Simulation summary

[HSE06] perovskite CaO3Ti [No. 62], Ti-site Ag, substituted fraction x = 1/8 (remark: doubtful): calculated largest gap near EF = 1.376 eV, total spin magnetic moment of the cell = 0.500 μ_B, maximum spin magnetic moment on a single atom = 0.200 μ_B [measured: undoped CaO3Ti (orthorhombic perovskite, Pnma): band gap = 3.46 eV]